orthorhombic SnGe₂SiO₈ (Cmmm), under uniaxial strain of +1.6% in the [010] direction
functional: PBEsol
electron effective mass: 0.25 mₑ

In3GaN3Sb (P3m1)
functional: rev-vdW-DF2
atomic volume: 18.6 A^3/atom

cubic Mg-Zr-Co-In compound MgZrCoIn (F4̄3m)
functional: r2SCAN
crystal density: 7.083 g/cm3
mean nearest-neighbour distance: 2.803 Å
unit-cell edge length a: 6.473 Å
average Co-site bond length (8 nearest neighbors): 2.803 Å

hexagonal Lu-Ni-Pb compound LuNiPb (P6₃mc)
functional: SCAN
D(E) averaged from about 0.2 eV below to about 0.2 eV above E_F: 0.707 states/eV per atom